DFT results

diffusion of the Si vacancy along the coincidence interface of Si-terminated NiSi2(111) with O-terminated α-quartz SiO2(0001), matched at 7:4 surface cells, rotated by 19.1°, SiO2 strained by 2.4% and 2.4% / r2SCAN meta-GGA (remark: this method missed its lab check; an idealized interface) / energy of the defect at the boundary minus that of the same defect in bulk NiSi₂: 0.51 eV
diffusion of the pair of substitutional P and a vacancy on Si sites along the Σ11 (113)[1-10] symmetric tilt grain boundary in fluorite NiSi2 / RPBE (remark: not checked against measurements) / energy of the defect at the boundary minus that of the same defect in bulk NiSi₂: -0.85 eV
diffusion of the pair of substitutional B and a vacancy on Si sites along the coincidence interface of Si-terminated NiSi2(111) with Ti-terminated TiN(111), matched at 7:12 surface cells, rotated by 10.9°, TiN strained by -2.8% and -2.8% / GGA-PBEsol (remark: the same calculation in r2SCAN missed its lab check; an idealized interface) / energy of the defect at the boundary minus that of the same defect in bulk NiSi₂: -0.76 eV